We ran r²SCAN+rVV10 on C17H15FO3S [P-1, #2] and found that its computed bandgap energy is 3.36 eV.
When Pt4GeSi3 [Pm, #6] is calculated with HSE, the computed bandgap energy is 0.00 eV.
When orthorhombic SrZrO3 [Pnma, #62] is calculated with HSE, the computed bandgap energy is 5.31 eV.
When Ba4Hf3O10 [I4/mmm, #139] is calculated with HSE, the computed bandgap energy is 5.19 eV.